[HSE06+D3] AlSCl [P3m1], uniaxial [1-100] strain of +1%: volume per atom = 24 Å³/atom